HSE gives InAg2Y3 in P4/mmm, #123 a theoretical band-gap energy of 0.00 eV. r²SCAN gives SrBa3I4Br4 in Pm, #6 an effective mass of electrons of 0.53 m₀. RPA@r2SCAN predicts that Nb2H in C2/m, #12 has a ΔE_f of -0.12 eV per atom. PET-MAD-S 1.6+D3(BJ) (machine-learned potential) predicts that ScInN2 in R3m has a ΔE_f of -1.03 eV per atom.